DFT results

transition-state theory on rev-vdW-DF2//r2SCAN+rVV10 (no better than guessing on published processes) gives the initial uptake of tricarbonyl(cycloheptatriene)molybdenum after the inhibitor acetic acid (100 Pa; a layer with a one-molecule gap in each cell wherever it stays) on bare TiN(100) versus amorphous Al2O3 with 7.2 OH per nm² (precursor at 10 Pa) (remark: this method missed its lab check on sticking probabilities; first steps on ideal surfaces, not a film's selectivity; one patch of a glass that a learned potential made; the limits are for a further step that takes 1 s or no time; the slab has a lower form; this approach missed its lab check on selectivity; uptake on Al2O3 is rough; uptake on TiN(100) is rough) a lower-bound log₁₀ uptake-rate ratio, TiN(100)/Al2O3, at 150 °C of -1.3, a lower-bound log₁₀ uptake-rate ratio, TiN(100)/Al2O3, at 250 °C of -3.5, a lower-bound log₁₀ uptake-rate ratio, TiN(100)/Al2O3, at 350 °C of -4.6, an upper end of the estimated range of log10 of the TiN(100)-to-Al2O3 uptake rate ratio at 150 °C of 10.1, an upper end of the estimated range of log10 of the TiN(100)-to-Al2O3 uptake rate ratio at 250 °C of 8.0 and an upper end of the estimated range of log10 of the TiN(100)-to-Al2O3 uptake rate ratio at 350 °C of 6.6.